{"compound": "a-HfO2 with an OH site density of 6.7 sites/nm²", "system": "(cyclopentadienyl)tris(dimethylamido)hafnium adsorbed on a full inhibitor layer of 1,2,4-triazole (bound by triazole + OH* → C2H2N3* + H2O; 4.2 per nm²), 1.19 nm² surface unit cell", "method": "transition-state theory on optB88-vdW//r²SCAN+rVV10", "remark": "not checked against measurements; one patch of a glass that a learned potential made; with estimated vibrations", "150 °C rate constant for desorption as the intact molecule, as log10(k/s⁻¹)": 11.1}
{"compound": "clean Ru(0001)", "system": "reaction [C2H2O2]H* + RuO4 → [C2H2O2]ORuO2(OH)* at a full inhibitor layer of acetic acid (bound by AcOH → C2H3O2* + ½ H2; 7.6 per nm²), supercell area 1.57 nm², p_gas = 10 Pa", "method": "transition-state theory on optB88-vdW//r²SCAN+rVV10", "remark": "not checked against measurements; each molecule is taken to wait as the bound ion; from a constrained structure, not a true saddle; the adsorbed precursor is ionized, so this holds only at about one per cell; with estimated vibrations", "common logarithm of the forward reaction rate coefficient (per second, from the adsorbed state) at 250 °C": -1.9, "log₁₀ of the forward reaction rate per surface site (s⁻¹) at 250 °C, back reaction ignored": -2.9}
{"compound": "native oxide of molybdenum, modeled as amorphous MoO3 with 4.1 OH per nm²", "system": "reaction [C2H5O]* + MoO2Cl2 → Cl* + [C2H5O]MoO2Cl at a full inhibitor layer of ethanol (bound by EtOH + OH* → C2H5O* + H2O; 3.4 per nm²), less one molecule per cell,, supercell area 1.46 nm², p_gas = 10 Pa", "method": "transition-state theory on r²SCAN+rVV10", "remark": "not checked against measurements; from a constrained structure, not a true saddle; one patch of a glass that a learned potential made; the constraint may raise the top; the products lie above the transition state; with estimated vibrations", "Arrhenius activation energy Ea with the adsorbed state as initial state, T = 400 °C [eV]": 0.37, "log10 of the prefactor of the reaction from the adsorbed state in s⁻¹ at 400 °C": 13.2, "common logarithm of the forward reaction rate coefficient (per second, from the adsorbed state) at 400 °C": 10.4, "log10 of the reactive sticking coefficient at 400 °C": -1.5}
{"compound": "clean TiN(100)", "system": "Mo(CO)6 adsorbed on a full inhibitor layer of pyridine (bound by pyridine → C5H4N* + ½ H2; 4.5 per nm²), 1.78 nm² surface unit cell", "method": "rev-vdW-DF2//r²SCAN+rVV10", "remark": "not checked against measurements; its electronic state is in doubt", "non-dissociative adsorption energy (negative if bound) [eV]": -0.37}
{"compound": "native cobalt oxide, modelled as wurtzite CoO(0001) with 5.7 bridging OH/nm²", "system": "reaction O-H* + MoO2Cl2 → O-MoO2Cl* + HCl at a full inhibitor layer of butanethiol (bound by BuSH + OH* → C4H9S* + H2O; 5.7 per nm²), less one molecule per cell,, 1.40 nm² surface unit cell", "method": "rev-vdW-DF2//r²SCAN+rVV10", "remark": "not checked against measurements; from a constrained structure, not a true saddle; its electronic state is in doubt; the top may be a constrained point on the way into the layer; this method nearly closes the oxide's gap", "TS energy relative to separated reactants [eV]": -0.27, "shift of the transition-state energy by the inhibitor, inhibited less uninhibited surface, each at its best site [eV]": 1.00}
{"compound": "clean W(110)", "system": "SiH3(NSi2H6) adsorbed on a full inhibitor layer of butanethiol (bound by BuSH → C4H9S* + ½ H2; 6.1 per nm²), less one molecule per cell,, supercell area 1.48 nm², p_gas = 10 Pa", "method": "transition-state theory on optB88-vdW//r²SCAN+rVV10", "remark": "not checked against measurements; the reference layer relaxed to a lower form; with estimated vibrations", "log10 of the equilibrium site occupancy (fraction of sites) by the intact molecule at 250 °C, neglecting reactions": -7.2}
{"compound": "a-InGaZnO4 with an OH site density of 6.9 sites/nm²", "system": "tricarbonyl(trimethylenemethane)ruthenium adsorbed on a full inhibitor layer of aniline (bound by aniline + OH* → C6H6N* + H2O; 4.3 per nm²), 1.16 nm² surface unit cell", "method": "transition-state theory on optB88-vdW//r²SCAN+rVV10", "remark": "not checked against measurements; one patch of a glass that a learned potential made; the slab has a lower form; with estimated vibrations", "Arrhenius desorption activation energy of the intact molecule at 250 °C [eV]": 0.62, "150 °C rate constant for desorption as the intact molecule, as log10(k/s⁻¹)": 10.2, "250 °C rate constant for desorption as the intact molecule, as log10(k/s⁻¹)": 11.6, "350 °C rate constant for desorption as the intact molecule, as log10(k/s⁻¹)": 12.5}
{"compound": "OH-terminated hexagonal La2O3(0001) at a coverage of 10.0 OH nm⁻²", "system": "reaction O-H* + HfCl4 → O-HfCl3* + HCl at a full inhibitor layer of aniline (bound by aniline + OH* → C6H6N* + H2O; 3.3 per nm²), supercell area 1.20 nm², p_gas = 10 Pa", "method": "transition-state theory on r²SCAN+rVV10", "remark": "not checked against measurements; from a constrained structure, not a true saddle; the slab has a lower form; the surface has many forms, and lower ones may exist; with estimated vibrations", "log10 of the site-normalised net rate (s⁻¹) at 150 °C, parallel reactions not considered": -9.7, "log10 of the site-normalised net rate (s⁻¹) at 250 °C, parallel reactions not considered": -7.6, "log10 of the site-normalised net rate (s⁻¹) at 350 °C, parallel reactions not considered": -6.2}
{"compound": "bare C54-TiSi2(001)", "system": "reaction C4H12NSi* → CH3* + C3H9NSi* at a full inhibitor layer of bis(dimethylamino)dimethylsilane (bound by SiMe2(NMe2)2 → SiC4H12N* + C2H6N*; 1.3 per nm²), 1.57 nm² cell", "method": "optB88-vdW//r²SCAN+rVV10", "remark": "r2SCAN+rVV10 missed its lab check on layers' densities and losses; the slab has a lower form", "activation energy barrier [eV]": 1.07}
{"compound": "Si-H-terminated α-cristobalite SiO2(101) (4.9 groups/nm²)", "system": "(1-ethyl-1,4-cyclohexadiene)(ethylbenzene)ruthenium adsorbed, 1.63 nm² surface unit cell", "method": "r²SCAN+rVV10", "remark": "not checked against measurements", "non-dissociative adsorption energy (negative if bound) [eV]": -0.63}
{"compound": "clean Cu(111)", "system": "reaction Ru(tmm)(CO)3 → Ru(tmm)(CO)2* + CO* (Ru(tmm)(CO)3 = tricarbonyl(trimethylenemethane)ruthenium), supercell area 0.88 nm², p_gas = 10 Pa", "method": "transition-state theory on optB88-vdW//r²SCAN+rVV10", "remark": "r2SCAN+rVV10 missed its lab check on sticking probabilities; a lower, reacted state exists; an approximate top, which may be no true saddle", "Arrhenius activation energy Ea with the adsorbed state as initial state, T = 250 °C [eV]": 0.13, "common logarithm of the forward reaction rate coefficient (per second, from the adsorbed state) at 250 °C": 12.2, "base-10 logarithm of the reverse rate coefficient in s⁻¹ at 250 °C": 1.8, "log₁₀ of the forward reaction rate per surface site (s⁻¹) at 250 °C, back reaction ignored": -0.8}
{"compound": "cobalt (0001) with 100% of its fcc hollows filled by adsorbed H", "system": "reaction MoO2Cl2 → MoO2Cl* + Cl*, 0.84 nm² surface unit cell", "method": "rev-vdW-DF2//r²SCAN+rVV10", "remark": "r2SCAN+rVV10 missed its lab check on barriers; an unconfirmed saddle", "transition-state energy relative to the adsorbed state [eV]": 1.47, "TS energy relative to separated reactants [eV]": 1.10}